DFT (PBEsol) run on single Ru adatom on Ta(110) with 0.25 ML Co substituted into the top layer (remark: the same calculation in r2SCAN+rVV10 missed its lab check on metal adatoms; the added element's arrangement is assumed; one such structure, met by chance) finished: adsorption energy from the isolated gas-phase atom, surface-incorporated or rearranged configuration = -8.065 eV
DFT (PBEsol) run on isolated Fe adatom at the B-type step (triangular microfacet) on Pd(111) (remark: the same calculation in r2SCAN+rVV10 missed its lab check on metal adatoms; the program warned about an electronic state; one such structure, met by chance) finished: adsorption energy from the isolated gas-phase atom, surface-incorporated or rearranged configuration = -5.563 eV